First-principles data

Task: estimate the revTPSS result for TaMoCo2 [Cmmm] (+1.2% shear strain between [001] and [100]) (remark: doubtful: the k-mesh, or the interpolation on it, may be too coarse).
Answer: electronic density of states near the Fermi level (within about 0.2 eV) 0.908 states/eV per atom and average band velocity magnitude at E_F 4.052 10⁵ m/s

Q: What does LDA give for antiperovskite ZnCNi3 (under biaxial strain of +3% in the (001) plane, other dimensions fixed)?
A: The electronic density of states near the Fermi level (within about 0.2 eV) is 0.825 states/eV per atom, the elastic strain energy is 30.00 meV per atom and the avg. in-plane stress (+ = tension) is 14.72 GPa.

Q: What does LDA give for ZrNi4Pd [F-43m]?
A: The electronic density of states near the Fermi level (within about 0.2 eV) is 1.046 states/eV per atom.

Task: estimate the LDA result for NbWO5 [Amm2].
Answer: electronic density of states near the Fermi level (within about 0.2 eV) 0.449 states/eV per atom

Q: What does LDA give for MnP-type platinum monogermanide [Pnma] ((001) in-plane biaxial strain of +0.8%)?
A: The electronic density of states near the Fermi level (within about 0.2 eV) is 0.250 states/eV per atom.

Task: estimate the PBEsol result for Sr2HfRuO6 [I4/m] (+1.6% uniaxial strain parallel to [100]).
Answer: electronic density of states near the Fermi level (within about 0.2 eV) 0.270 states/eV per atom, electron spin polarization in an energy window around E_F -91.80 %, maximum spin magnetic moment on a single atom 1.382 μ_B, elastic strain energy 1.905 meV per atom and uniaxial stress (tension positive) 3.216 GPa

Q: What does r2SCAN+rVV10 give for SnReSe2Te2 [Pm]?
A: The electronic density of states near the Fermi level (within about 0.2 eV) is 0.442 states/eV per atom.

Task: estimate the LDA result for GeSb2Te4 [R-3m] (-0.75% uniaxial strain along [1-100]).
Answer: electronic density of states near the Fermi level (within about 0.2 eV) 0.330 states/eV per atom, elastic strain energy 0.213 meV per atom and uniaxial stress (tension positive) -0.326 GPa